Simulation summary

surface reaction C$_{2}$H$_{4}$(ads) + O(ads) → CH$_{2}$CH(ads) + OH(ads) on Ru(0001) by harmonic transition-state theory on r²SCAN+rVV10//rev-vdW-DF2 (remark: the same calculation in rev-vdW-DF2 missed its lab check on barriers) -> log10(k$_{f}$/s⁻¹) at 200 °C, per site at unit coverages -1.8, log10(k$_{f}$/s⁻¹) at 300 °C, per site at unit coverages 0.9, log10(k$_{f}$/s⁻¹) at 400 °C, per site at unit coverages 2.8, log10 of the backward rate constant in site⁻¹ s⁻¹ at 300 °C and unit coverages 4.2
W–O bond cleavage in WO$_{2}$(OH)-OWO$_{2}$OH (a cluster model of WO$_{3}$) by H$_{2}$PO$_{4}$⁻ in aqueous solution, microsolvated by 3 extra waters, 1 mol/L etchant, metal binds the entering ligand first by ωB97M-V/SMD//B3LYP-D4 (remark: this method missed its lab check; includes the metal's uptake of water; the metal may hold too few waters; forms with a further bridge, which can be much lower, were left out) -> ΔE$_{elec}$ of the reactant complex vs. separated reactants -97.0 kJ mol⁻¹, E$_{el}$(TS1) − E$_{el}$(separated reactants) for W–O bond formation with H transfer -90.9 kJ mol⁻¹, electronic energy change from separated reactants to the intermediate in which the metal has gained a ligand other than water and the bond is still intact -143.9 kJ mol⁻¹, E$_{el}$(TS2, W–O cleavage) − E$_{el}$(separated reactants) -95.2 kJ mol⁻¹, electronic energy of the exit-channel complex relative to the separated-reactant asymptote -107.8 kJ mol⁻¹
the aqueous cleavage of the Sc-O bond of ScF2(H2O)-OSc(OH)2(H2O) (a cluster model of Sc2O3) by F⁻, 3 further explicit waters, etchant at 1 mol/L, an alternative to the lowest path found, a path on which the metal first binds the new group by ωB97M-V/SMD//B3LYP-D4 (remark: this method missed its lab check; the metal has fewer neighbors than in many solids, so may react far more easily than its film; the metal may hold too few waters; ωB97M-V's barriers on metals are below measured ones; forms with a further bridge, which can be much lower, were left out) -> ΔG‡ at 25 °C (maximum rise in G from the reactants or any prior minimum) 55.6 kJ mol⁻¹
(0001)-oriented β-Si$_{3}$N$_{4}$ with surface concentrations of 6.0 × 10¹⁴ NH$_{2}$/cm² and 6.0 × 10¹⁴ NH/cm², C atom (in C9H17HfN2; bonded to 3 H and N; one of 4 alike) of the adsorbed product of the step N-H* + HfCp(NMe2)3 → N-Hf(C5H5)(NMe2)2* + HNMe2, θ = 0.67 nm⁻² by r²SCAN ΔSCF on r²SCAN+rVV10 geometries (remark: its lab check passed, but had no case like this; the product may have lower forms) -> C 1s core ionization energy (relative to the vacuum level of the surface with no adsorbate, calibrated using one experimental peak) 289.78 eV
vacancy left by removing one Pd atom from the Pd-terminated (10$\bar{1}$1) surface of Fe$_{2}$P-type Pd$_{2}$Si, unreconstructed surface, lowest-energy termination by DFT (r2SCAN) (remark: not checked against measurements; the crystal distorts easily, so it may depend on the cell) -> effective formation energy E$_{f}$,eff at T = 300 °C, referenced to the stoichiometric bulk 0.29 eV
splitting of an adsorbed H$_{2}$ molecule into 2 H adatoms on O-precovered Mo(110), O coverage 10.7 nm⁻², lateral cell area: 1.12 nm² by rev-vdW-DF2 (remark: not checked against measurements; the layer rearranges into a lower form than its reference; the layer has a lower arrangement that the search missed) -> ΔE of reaction with adsorbates at infinite separation -0.70 eV
dissociation of an isolated NClBr molecule into NBr and Cl⁻ upon capture of a free electron by ωB97M-V//ωB97X-D3(BJ) (remark: not checked against measurements) -> 0 K thermochemical limit for the reaction -1.50 eV
freestanding (100) film of orthorhombic TiO$_{2}$ (brookite, space group Pbca) with a thickness of 6 cation layers, indexing cell 9.2 Å × 5.4 Å × 5.1 Å, H$_{2}$O uptake of 1 per 28 Å² per side by LDA on r²SCAN+rVV10 geometries (remark: not checked against measurements; these methods wrongly put other TiO2 phases below rutile) -> E$_{rel}$ (refs. bulk P42/mnm rutile and free H$_{2}$O, 0 K) 36.7 meV per cation, energy of the parent bulk crystal relative to bulk rutile (P42/mnm) -31.7 meV per cation
alpha-quartz SiO2 in P3221, P on O's site by r²SCAN with HSE06 band edges (remark: such peaks were too low in GaN; this method missed its lab check on levels) -> emission maximum assuming radiative hole capture by a center of charge -1 4.00 eV
electron-attachment-induced fragmentation of vapor-phase RuH$_{2}$Cl$_{2}$ into RuHCl$_{2}$⁻ and neutral H by CCSD(T)//ωB97X-D3(BJ) (remark: not checked against measurements) -> 0 K thermochemical limit for the reaction -0.08 eV
m-ZrO$_{2}$($\bar{1}$11) hydroxylated with 4.5 bridging OH nm⁻², reaction O-H* + Mo(C6H6)2 → O-Mo(C6H6)(C6H6·H)*, 1.33 nm² slab cell, gas phase at 10 Pa by transition-state theory on HSE06-D3(BJ)//r²SCAN+rVV10 (remark: r2SCAN+rVV10 missed its lab check on sticking probabilities; a lower path may exist; a structure isn't fully relaxed; from a constrained structure, not a true saddle; with estimated vibrations) -> log10(r$_{net}$ / s⁻¹) per site at 150 °C, competing reactions neglected -23.0, log10(r$_{net}$ / s⁻¹) per site at 250 °C, competing reactions neglected -18.6, log10(r$_{net}$ / s⁻¹) per site at 350 °C, competing reactions neglected -15.7, log10(r$_{net}$ / s⁻¹) per site at 450 °C, competing reactions neglected -13.5
surface-bound NH$_{3}$ on aluminum-terminated Al$_{3}$Ta(110) by detailed balance with unit sticking on rev-vdW-DF2 (remark: this method missed its lab check on binding energies) -> common logarithm of the desorption rate coefficient k$_{des}$ in s⁻¹ at 200 °C 6.7, common logarithm of the desorption rate coefficient k$_{des}$ in s⁻¹ at 300 °C 8.0, common logarithm of the desorption rate coefficient k$_{des}$ in s⁻¹ at 400 °C 9.0